DFT results

r2SCAN+rVV10 gives non-polar orthorhombic (Pbcn) Hf0.5Zr0.5O2 with La on 3.12% of the cation sites and H on 1.56% of the anion sites (stress-free, one quasi-random Zr16Hf15LaO63H cell) an average QTAIM atomic charge of La of 2.15 e, an average QTAIM atomic charge of Hf of 2.73 e, an average QTAIM atomic charge of Zr of 2.70 e, an average QTAIM atomic charge of O of -1.36 e and an average QTAIM atomic charge of H of -0.63 e. r2SCAN+rVV10 gives polar orthorhombic (Pca21) ZrO2 with La on 3.12% of the cation sites, Sc on 3.12% of the cation sites and compensating vacancies on 1.56% of the O sites (stress-free, one quasi-random Zr30LaScO63 cell) an average QTAIM atomic charge of La of 2.12 e, an average QTAIM atomic charge of Zr of 2.68 e, an average QTAIM atomic charge of Sc of 2.14 e and an average QTAIM atomic charge of O of -1.35 e. r2SCAN+rVV10 gives antipolar o-Hf₀.₅Zr₀.₅O₂ (Pbca) with 6.25% of cation sites occupied by La and 6.25% by Ta (clamped to the polar phase's (001) plane at 0% biaxial strain, in its own lowest orientation, one quasi-random Hf14Zr14La2Ta2O64 cell) an average QTAIM atomic charge of La of 2.15 e, an average QTAIM atomic charge of Hf of 2.73 e, an average QTAIM atomic charge of Zr of 2.69 e, an average QTAIM atomic charge of Ta of 3.04 e and an average QTAIM atomic charge of O of -1.35 e.